[r2SCAN+rVV10] initially bare GaAs(110), after adsorbing 4.4 F per nm², 1.35 nm² cell (remark: a rebuilt layer, which a real surface needn't reach; this method missed its lab check on level shifts): E_VBM − E_vac for the upper half of the slab = -6.12 eV, lowest empty level of the top half of the slab, measured from vacuum = -4.70 eV
[r2SCAN] Si dangling bond (backed by two N and one O) with an added SH near the Si4O5N2/Si(001) interface, 4.1 Å into the amorphous Si4O5N2 from interface 1 (remark: one site in one model; this method missed its lab check): relaxed S-H bond length, charge 0 = 1.332 angstrom, harmonic S–H stretching wavenumber in charge state 0 = 2698 cm-1, anharmonically corrected S-H stretching frequency, q = 0 = 2564 cm-1, harmonic ν̃(S–D) for defect charge 0 = 1938 cm-1, anharmonic ν(S-D), q = 0 = 1869 cm-1
[RPBE//rev-vdW-DF2] reaction MoH2(cyclo[CCHCHCHCH])(Cp)* → MoH2(Cp)* + cyclo[CCHCHCHCH]* on Mo/N-terminated β-Mo2N(001) (remark: this method puts whole depositions too far uphill; an adsorbate's ring lies on the surface, and has nearly left its metal): reaction energy at infinite separation of the adsorbed species = -0.47 eV
[r2SCAN with semicore states] amorphous form of Ga2O3, Ga atom (bonded to 4 O at 1.81 to 1.89 Å), defect-free, quenched sample 6 (remark: such values missed their lab check; a learned potential made the glass): C_Q(⁷¹Ga) = -20.3 MHz
[rev-vdW-DF2] SiH3Cl* dissociation into SiH2Cl* and H* on the Si-terminated (112) surface of tetragonal WSi2 with 16.9 preadsorbed F atoms per nm², 1.24 nm² cell (remark: this method missed its lab check on clean surfaces' barriers; the surface itself rearranges; the layer has a lower arrangement that the search missed; the barrier may be too high, as the path starts above the reactants' lowest state; the layer rearranges into a higher form than its reference, and a lower one may exist; may include a further rebuilding of the surface): forward activation barrier from the adsorbed reactant = 2.44 eV
[PW6B95-D3(BJ)//ωB97X-D3(BJ)] vapor-phase conversion of Ti(CH3)Cl3 and Zn(C2H5)2 into Ti(C2H5)Cl3 and Zn(C2H5)(CH3) by exchange of ligands (remark: not checked against measurements; a lower saddle may exist): enthalpy barrier at 298 K with respect to the free reactants on the singlet potential energy surface = 10.1 kJ/mol
[PBEsol ΔSCF on r2SCAN+rVV10 geometries] beta-Si3N4 (0001) (clean surface), O atom (bonded to C, and to Si of the surface) of intact adsorbed HCOOH, coverage 0.67 per nm² (remark: not checked against measurements; the surface is metastable, as it has a lower form; at best metastable, as a reacted form is lower): O 1s binding energy shift relative to O bonded to C in gas-phase HCOOH = -1.40 eV
[LAK on r2SCAN geometries] amorphous indium-zinc oxide (2:1 In:Zn), O atom (bonded to 2 In and 2 Zn at 1.97 to 2.41 Å), defect-free, quenched sample 5 (remark: such values missed their lab check; a learned potential made the glass): ¹⁷O QCC (C_Q) = -2.34 MHz
[harmonic transition-state theory on rev-vdW-DF2] surface reaction CH3CH2OH* → CH3CH2O* + H* on the (0001) face of ruthenium at an initial methylcyclopentadienyl (MeCp) coverage of 1.9 nm⁻², 1.59 nm² cell (remark: this method missed its lab check on clean surfaces' barriers): log10(k_f/s⁻¹) at 200 °C = 9.5, log10(k_f/s⁻¹) at 300 °C = 10.1, log10(k_f/s⁻¹) at 400 °C = 10.6, base-10 logarithm of the per-site reverse rate constant in s⁻¹ at 300 °C and unit coverages = 2.5
[HSE06] monoclinic HfO2 in P21/c, N on O's site next to Ti on Hf's site, charge 0, spin 1/2, on the O site with 3 Hf at a mean 2.08 Å, about C1 symmetry, nucleus: O with 3 Hf at 2.04 to 2.14 Å, 2.8 Å from the atom with the most spin (remark: this charge is never the stable one): a_iso(¹⁷O) = -6.10 MHz, anisotropic part b of the ¹⁷O hyperfine interaction (A∥ = a_iso + 2b) = -4.02 MHz, ¹⁷O quadrupolar coupling constant C_Q = -0.66 MHz, electric field gradient asymmetry parameter = 0.79, atomic spin population (Voronoi partitioning) = 0.023 electrons, l = 0 projected spin population in the atom's PAW sphere = 0.001 electrons
[LAK ΔSCF on r2SCAN geometries] a-InGaZnO4 at a low density of 4.75 g/cm³, metal atom (of those within 4 Å) whose 1s level changes most at interstitial H (charge +1) (remark: not checked against measurements; a learned potential made the glass; without the cell's charged background, about 0.2 eV higher per unit of positive charge; some sites aren't minima in HSE06; some sites include a lasting rearrangement of the glass): Zn 2p BE shift vs. the defect-free film's Zn mean (average of 12 Zn sites) = 0.38 eV, lowest Zn 2p chemical shift from the mean zinc binding energy in the defect-free film (12 sites where the atom is zinc) = -0.20 eV, XPS binding-energy shift of Zn 2p from the zinc average in the defect-free film (highest value among 12 sites where the probed atom is Zn) = 0.90 eV, site-averaged Zn 2p CLS in 3-fold oxygen coordination (5 sites, site BE minus mean Zn BE in the defect-free film) = 0.61 eV
[r2SCAN on HSE06 geometries] monoclinic ZrO2 in P21/c, La on Zr's site next to Ti on Zr's site, charge -2, spin 1/2, about C1 symmetry, nucleus: Ti with 7 O at 1.92 to 2.66 Å, part of the defect and with the most spin (remark: transition-metal guests' couplings missed their lab check; the orbital term is left out, and may be large; in a test radical the isotropic part was over 25% off the all-electron value): ⁴⁷Ti anisotropic hyperfine coupling b (A∥ = a + 2b) = -13.9 MHz
[LAK on r2SCAN geometries] cubic SrTiO3 (Pm-3m) with a 12.5% La fraction on the Sr sublattice (2.1×10²¹ cm⁻³), periodic array of neutral dopants, at the undoped r2SCAN lattice, no spin-orbit coupling (remark: not checked against measurements; forms that distort the whole host were lower): band velocity at E_F normalised to the undoped value after correction for band folding by the dopant array = 0.97, retained spectral weight (unfolded band, Fermi surface) = 98 %, site-projected band weight on La (Fermi surface) = 1.0 %, projection of the pristine host band onto the atom the dopant replaces, at the Fermi surface = 0.1 %
[r2SCAN+rVV10] single tungsten adatom on the (111) surface of copper with quarter-monolayer iodine coverage (remark: the adatom is metastable, as it's lower once it enters or rearranges the surface; functionals disagree on its spin; the added element's arrangement is assumed): distance to the closest Cu atom at the energetically most favorable site = 2.62 angstrom, perpendicular height over the clean surface's highest atom, in the most favorable site = -0.13 angstrom, atoms-in-molecules (AIM) charge at the lowest-energy site = 0.87 e, abs(m_s) of the adatom from Hirshfeld partitioning, lowest-energy adsorption site = 2.17 Bohr magnetons
[r2SCAN+rVV10] AlN(10-10), with one NH2 on each top Al and one H on each top N, band of the Al-N stretch of NH bonded to Al and Hf (one mode per cell) at the reacting site after the step N-H* + Hf(NMe2)4 → N-Hf(NMe2)3* + HNMe2, 0.9 nm² cell (remark: the product may have lower forms): bond length averaged over the stretching bonds = 1.812 angstrom
[PBEsol + harmonic transition-state theory on rescaled r2SCAN geometries and vibrations] N2TaTi in I41/amd, no. 141, oxygen hopping between interstitial positions, on the way O takes a site of N and pushes that atom out, in the fastest direction, along [001], under 1 bar each of H2O and H2, as if the solution stayed dilute and no compound formed (remark: not checked against measurements; the real crystal is probably full of vacancies, unlike this ideal one; one saddle of the network is mostly a move of host atoms, with an assumed prefactor): log10 permeability in atoms/(m·s) at 100 °C = -53.3, log10 permeability in atoms/(m·s) at 400 °C = -20.5, log10 permeability in atoms/(m·s) at 800 °C = -5.3